DFT results

With r2SCAN meta-GGA, we obtain for an H atom (of a hydroxyl; nearest O at 0.977 and 2.14 Å; its O has In at 2.10 Å (which has 6 O), In at 2.13 Å (5 O)) at an O vacancy holding two H (charge +2; as one H on metal and a hydroxyl; the missing O was bonded to 3 Zn; nearest metals Zn at 1.8 Å, Zn at 2.2 Å, Zn at 2.5 Å, Zn at 3.2 Å and In at 3.7 Å) in a-InGaZnO$_4$ model prepared by cooling at 270 K/ps (remark: such values missed their lab check, which had only other elements; a learned potential made the glass) a quadrupole coupling C_Q of ²H of 0.262 MHz and a field-gradient asymmetry η of 0.06.

Calculations on an H atom (neighbours In at 1.85 Å (which has 5 O), In at 2.23 Å (5 O); nearest O at 2.62 and 2.67 Å) at an O vacancy holding two H (charge 0; as two H on metals; the missing O was bonded to 4 In; nearest metals In at 2.1 Å, In at 2.2 Å, In at 2.6 Å, In at 2.6 Å and In at 3.3 Å) in amorphous multicomponent oxide with In, Ga and Zn cations in a mole ratio of 4:2:3 with LAK on r2SCAN geometries (remark: such values missed their lab check, which had only other elements; a learned potential made the glass) yield a quadrupole coupling C_Q of ²H of 0.036 MHz and a field-gradient asymmetry η of 0.19.

With HSE06 on r2SCAN geometries, we obtain for an H atom (neighbours In at 1.84 Å (which has 5 O), Zn at 1.86 Å (4 O), Zn at 1.87 Å (4 O); nearest O at 2.33 and 2.37 Å) at interstitial H (charge -1; as H on metal; nearest metals In at 1.8 Å, Zn at 1.9 Å, Zn at 1.9 Å, Zn at 2.3 Å and Ga at 3.2 Å) in amorphous multicomponent oxide with In, Ga and Zn cations in a mole ratio of 2:1:1 (remark: such values missed their lab check, which had only other elements; a learned potential made the glass; usually not the lowest form at this charge) a quadrupole coupling C_Q of ²H of 0.046 MHz and a field-gradient asymmetry η of 0.69.

Calculations on an H atom (neighbours Ga at 1.56 Å (which has 3 O), In at 2.42 Å (5 O); nearest O at 2.43 and 2.55 Å) at interstitial H (charge -1; as H on metal; nearest metals Ga at 1.6 Å, Ga at 2.4 Å, In at 2.4 Å, Zn at 2.5 Å and Zn at 3.2 Å) in amorphous multicomponent oxide with In, Ga and Zn cations in a mole ratio of 1:1:2 with r2SCAN meta-GGA (remark: such values missed their lab check, which had only other elements; a learned potential made the glass; usually not the lowest form at this charge) yield a quadrupole coupling C_Q of ²H of 0.072 MHz and a field-gradient asymmetry η of 0.02.